First-principles data

formula  symmetry  method  total magnetic moment per atom [Bohr magnetons per atom]
orthorhombic MgLa2O4  Pbam  HSE06  0.00
KAlTiGeO6  C2  r2SCAN  0.00
triclinic Cs5Na13B6O18  P1  r2SCAN  0.00
hexagonal Fe3Ta4  P6/mmm  r2SCAN  0.69
rhombohedral Al2BeC2  R3m  r2SCAN  0.00
tetragonal TaHfSc2N4  P4/mmm  r2SCAN  0.00
NaCl-type GaN  -  LDA  0.00
orthorhombic TiGa2O5  Pnma  r2SCAN  0.00
tetragonal Li4Na2SbAs  I41/amd  HSE06  0.00
orthorhombic PdGe2  Pnnm  r2SCAN  0.00
orthorhombic W2Nb3SiB2  Fmm2  r2SCAN  0.00
monoclinic RhLa3C4  C2/m  r2SCAN  0.00